r2SCAN ΔSCF on r2SCAN+rVV10 geometries gives an Al atom (bonded to 3 Cl, and to 3 Cu of the surface) of intact adsorbed AlCl3 on pristine copper (111) substrate (coverage 1.14 per nm²) (remark: its lab check passed, but had no case like this; its calibration, in a metal, may not carry over) an Al 2p3/2 binding energy (referenced to the Fermi level, calibrated to one measured line) of 73.90 eV.
HSE06 ΔSCF on r2SCAN geometries gives an O atom (neighbours In at 2.13 Å (which has 4 O), In at 2.25 Å (5 O), In at 2.27 Å (5 O), In at 2.39 Å (6 O), In at 2.63 Å (4 O); 3.08 Å from the defect) at an O vacancy holding one H (charge -1; as H on metal; the missing O was bonded to 2 In and 1 Zn; nearest metals In at 2.0 Å, Zn at 2.3 Å, In at 2.5 Å, Ga at 2.8 Å and Ga at 3.4 Å) in amorphous oxide with a metal composition of In:Ga:Zn = 3:2:1 (remark: not checked against measurements; a learned potential made the glass; it may ionize in a larger cell; metals trap two of the electrons, and in HSE06 such forms are almost never as stable as charge +1; without the cell's charged background, about 0.2 eV higher per unit of positive charge) an EB(O 1s) − ⟨EB(O 1s, defect-free film)⟩ of -0.63 eV.
PBEsol (partly with r2SCAN force constants) + T-matrix and Boltzmann transport gives Zr on Al's site in zinc-blende AlP (space group F-43m) (charge +1, no free-carrier scattering, 1e20 defects/cm³) (remark: the same calculation in r2SCAN missed its lab check on dopants that give free carriers; the defect's scattering is probably a little low; from a small supercell, whose images affect the defect strongly) a lattice thermal conductivity reduction at 300 K of 57 % and an extra thermal resistivity at T = 300 K of 16 m K/kW.
r2SCAN+rVV10 predicts that the removal of one surface atom as SiCl(g) on initially bare Si(100), with buckled dimers (p(2×2)), after adsorbing 3.4 Cl per nm² (1.18 nm² cell) (remark: not checked against measurements; an upper bound) has a minimum removal energy over the sites sampled, any ligands coming from the surface of 5.96 eV.
transition-state theory on RPBE//r2SCAN+rVV10 gives the reaction I* + H* → HI(g) (recombinative desorption) at the two atoms of one dimer (Ge-I and Ge-H) on hydrogen-passivated (2×1) reconstruction of the silicon (001) surface, outside the reaction site (2.36 nm² cell) (remark: r2SCAN+rVV10 missed its lab check on barriers; a lower path may exist; a spin crossing wasn't calculated) a log10 of the rate coefficient for crossing the barrier, in s⁻¹, at 400 °C of -1.6, a log10 of the rate coefficient for crossing the barrier, in s⁻¹, at 600 °C of 2.0, a log10 of the rate coefficient for crossing the barrier, in s⁻¹, at 800 °C of 4.3 and a log10 of the rate coefficient for crossing the barrier, in s⁻¹, at 1000 °C of 5.9.
RPBE + dilute-defect thermodynamics predicts that interstitial Au in AuAl2 (space group Fm-3m) (remark: not checked against measurements) has an effective E_f of the defect in stoichiometric material at low T of 1.32 eV.
B2GP-PLYP-D3(BJ)//ωB97X-D3(BJ) predicts that gaseous BiMe3 (name: trimethylbismuth) has an adiabatic IP of 7.95 eV.
HSE06 on r2SCAN geometries gives an O atom (bonded to 4 In at 2.12 to 2.52 Å) in non-crystalline In-Zn oxide of metal composition In:Zn = 5:1 (defect-free, quenched sample 1) (remark: such values missed their lab check; a learned potential made the glass) a NQCC C_Q for ¹⁷O of -2.10 MHz.
r2SCAN-D4/SMD//B3LYP-D4 predicts that the reaction GeH(GeH3)(OH)-GeH3 + HF2⁻ (Ge-Ge cleavage, aqueous, Ge cluster model) (3 further explicit waters, etchant at 1 mol/L, direct path with no adduct) (remark: this method missed its lab check; the change with temperature is unreliable; ωB97M-V's barriers for Ge and SiGe are far above those from measured etch rates) has a decadic logarithm of the Eyring–Polanyi rate per bond in s⁻¹ at 80 °C with etchant at 1 mol dm⁻³ of -5.3.
r2SCAN+rVV10//rev-vdW-DF2 gives PtCl(CO)2* decomposition to PtCl(CO)* + CO* on an Si-terminated PtSi(011) slab with axes labelled so that b < a < c (remark: this method puts whole depositions too far uphill; a bond is so stretched that an adsorbate may be little more than its pieces) an energy of reaction with all species adsorbed separately of -0.54 eV.
rev-vdW-DF2 gives CH2C(CH)CH2 adsorbed on Al-terminated RuAl(100) (remark: this method missed its lab check) a formation energy ΔEf with respect to gaseous CH4 and H2 of 3.50 eV.
HSE06 on r2SCAN geometries predicts that an O atom (bonded to 1 In, 1 Ga and 2 Zn; 3.08 Å from the defect) at an O vacancy (charge 0; the missing O was bonded to 2 In, 1 Ga and 1 Zn; nearest metals In at 1.8 Å, Zn at 1.9 Å, Ga at 2.2 Å, In at 2.7 Å and Zn at 3.2 Å) in amorphous InGaZnO4 (remark: such values missed their lab check; a learned potential made the glass; the sign means little, as η is near 1) has a NQCC C_Q for ¹⁷O of 2.25 MHz.
r²SCAN gives Ti on Al's site next to interstitial H in wurtzite AlN (space group P63mc) (in its lowest form at each charge) (remark: not checked against measurements) a defect relaxation volume in charge state -1 at EF = E_VBM of 8.4 Å³, a relaxation volume in charge state -1 with the Fermi level at the conduction band minimum of 1.6 Å³, a gradient of formation energy against tensile biaxial strain, (001) plane, charge -1, p-type limit (EF at VBM) of -267 meV/% and a first derivative of the defect formation energy with respect to tensile strain, [100] uniaxial stress, q = -1, Fermi level pinned at the top of the valence band of -95 meV/%.
HSE predicts that Ge migration by the vacancy mechanism in wurtzite GaN (space group P63mc) (path: the lowest for long-range travel within one plane, on Ga's site, paired with a vacancy of Ga, charge -2) (remark: a rival form or path lies close; not checked against measurements) has a minimum eigenvalue of ΔPij = Pij(saddle) − ⟨Pij(ground state)⟩, averaged over orientations, P being the elastic dipole tensor (positive for expansion) of -13.9 eV, an intermediate principal component of the activation elastic dipole, saddle point minus orientation-averaged ground state (positive if it expands the crystal) of -6.8 eV and a ΔP_max, largest principal elastic dipole of the transition state after subtracting the orientation-averaged ground-state dipole (positive for dilatation of the crystal) of 4.4 eV.
r2SCAN+rVV10 gives a surface Si atom (bonded to F and 3 N; 1.5 Å below the surface's top heavy atom; one of 4 alike) of amorphous Si3N4 with 4.3 F and 4.3 NH per nm² (remark: one small patch, and a learned potential made the glass; the surface is metastable, as it has a lower form) a silicon–fluorine bond length of 1.58 Å, a d_min(Si–N) of 1.73 Å and a largest bonded Si–N distance of 1.80 Å.
LAK on r2SCAN geometries predicts that a Zn atom (bonded to 4 O at 1.93 to 2.02 Å) in amorphous oxide with a metal composition of In:Ga:Zn = 5:1:6 (defect-free, quenched sample 2) (remark: such values missed their lab check; a learned potential made the glass) has an electric quadrupole interaction constant C_Q(⁶⁷Zn) of 18.8 MHz.